the 180° ferroelectric domain wall parallel to (010) in the polar orthorhombic (Pca2_1) phase of ZrO2 (with the tetragonal pattern kept and the polar layers in register) was studied in r2SCAN (remark: not checked against measurements), where its change in polarization across the wall (with oxygen crossing the cation plane) equals 135.9 μC/cm².